Q: What does TM give for Pb2Ga2O5 [Ima2]?
A: The CBM effective mass is 0.30 m0.

Q: What does DFT-PBEsol give for monoclinic Mg3Cd2HgS6 [C2/m, no. 12]?
A: The CBM effective mass is 0.25 m0.

Task: estimate the EV93 result for monoclinic K2CdThTe2S2 [P2/m, no. 10].
Answer: CBM effective mass 0.62 m0

Q: What does DFT-r2SCAN give for rhombohedral RbSr2TlI6 [R3, no. 146]?
A: The CBM effective mass is 0.90 m0.

Q: What does DFT-PBEsol give for Na2TaNbO6 [Imm2]?
A: The CBM effective mass is 0.44 m0.

Task: estimate the DFT-PBEsol result for Zn4SeS3F4 [P1].
Answer: CBM effective mass 0.71 m0

Task: estimate the LMBJ result for pseudocubic Si3P4 [P-43m].
Answer: CBM effective mass 0.40 m0

Task: estimate the rVV10 result for monoclinic Pb4Te2BrCl3 [Cm, no. 8].
Answer: CBM effective mass 0.23 m0

Q: What does DFT-r2SCAN give for orthorhombic Ca3SSe2 [Immm, no. 71] (remark: doubtful)?
A: The CBM effective mass is 0.41 m0.

Q: What does DFT-HSE06 give for tetragonal AuBiO4 [I-4, no. 82]?
A: The CBM effective mass is 0.56 m0.

Task: estimate the DFT-r2SCAN result for rhombohedral RbZn4P3 [R-3m, no. 166].
Answer: CBM effective mass 0.30 m0

Task: estimate the r2SCAN+rVV10 result for orthorhombic Zr3Mn3Co3Si2Ge [Imm2, no. 44] (remark: doubtful).
Answer: CBM effective mass 1.36 m0

Task: estimate the EV93 result for monoclinic SrAsPN4 [Cc, no. 9].
Answer: CBM effective mass 0.72 m0

Task: estimate the DFT-PBEsol result for hexagonal AuAlS2 [P63/mmc, no. 194].
Answer: CBM effective mass 0.30 m0

Task: estimate the DFT-r2SCAN result for rhombohedral Pb3HgSnS5 [R3m, no. 160] (remark: doubtful).
Answer: CBM effective mass 0.19 m0

Task: estimate the TASK result for CaSrGe [F-43m].
Answer: CBM effective mass 0.51 m0